Calculated properties

We ran CCSD(T)//ωB97X-D3(BJ) on the Te(CF<sub>3</sub>) + Cl⁻ channel of DEA to gaseous Te(CF<sub>3</sub>)Cl (remark: not checked against measurements) and found that its E<sub>th</sub> (thermochemical, 0 K) is -1.00 eV.

We ran ωB97M-V//ωB97X-D3(BJ) on dissociative ionization of gaseous W(PF<sub>3</sub>) to W + PF<sub>3</sub>⁺ + 2 e⁻ by electron impact (remark: not checked against measurements; includes a large, rough spin-orbit shift; a ground state's spin is unsure) and found that its E<sub>th</sub> (thermochemical, 0 K) is 12.19 eV.

When dissociative ionization of gaseous CH<sub>3</sub>CF<sub>2</sub>CH<sub>3</sub> into CH<sub>3</sub>CFCH<sub>3</sub> + F⁺ + 2 e⁻ by electron impact (parent molecule: 2,2-difluoropropane) is calculated with B2GP-PLYP-D3(BJ)//ωB97X-D3(BJ) (remark: this method's mean absolute error is over its lab check's limit), the E<sub>th</sub> (thermochemical, 0 K) is 22.48 eV.

We ran PBE0-D3(BJ)//ωB97X-D3(BJ) on the gas-phase dissociative ionization e⁻ + V(NH2)4 → V(NH2)3⁺ + NH2 + 2 e⁻ (remark: not checked against measurements) and found that its E<sub>th</sub> (thermochemical, 0 K) is 10.09 eV.

When the gas-phase dissociative ionization e⁻ + MoClBr → MoCl + Br⁺ + 2 e⁻ is calculated with ωB97M-V//ωB97X-D3(BJ) (remark: not checked against measurements), the E<sub>th</sub> (thermochemical, 0 K) is 14.97 eV.

We ran PBE0-D3(BJ)//ωB97X-D3(BJ) on the NiH + O⁻ channel of DEA to gaseous Ni(O)H (remark: not checked against measurements; a ground state's spin is unsure) and found that its E<sub>th</sub> (thermochemical, 0 K) is 1.63 eV.

When the gas-phase dissociative electron attachment e⁻ + Mo(MeCp)(NO) → Mo(MeCp)⁻ + NO is calculated with r²SCAN-D4//ωB97X-D3(BJ) (remark: not checked against measurements; a ground state's spin is unsure), the E<sub>th</sub> (thermochemical, 0 K) is 2.80 eV.

We ran B2GP-PLYP-D3(BJ)//ωB97X-D3(BJ) on SiH<sub>3</sub>⁻ formation from gaseous Co(SiH<sub>3</sub>)(CO)<sub>3</sub> by electron-induced ion-pair dissociation, leaving Co(CO)<sub>3</sub>⁺ (remark: not checked against measurements; the double hybrid and the other functionals disagree) and found that its E<sub>th</sub> (thermochemical, 0 K) is 9.88 eV.